interstitial H near the interface of SiO2 on 4H-SiC(1-100), 1.8 Å into the amorphous SiO2 from interface 2, bonded to 1 O at charge +1, bonded to 1 C at charge -1
functional: HISS
remark: one site in one model; the H stays a proton, with its electrons on the stack's own atoms; the same calculation in HSE06 missed its lab check
transition level above valence band of 4H-SiC (+1/0): 1.13 eV